Sr2AuZn4Sn3 [P-4m2] by DFT-r2SCAN -> density of states within about 0.4 eV of the Fermi energy 0.319 states/eV per atom
Sc3Ga [Pm-3m, no. 221] by vdW-DF3-opt1 -> density of states within about 0.4 eV of the Fermi energy 1.348 states/eV per atom